{"compound": "Ni3HgGa2", "space_group": "No. 123", "method": "v2-sregTM", "electronic density of states near the Fermi level (within about 0.4 eV) [states/eV per atom]": 0.488}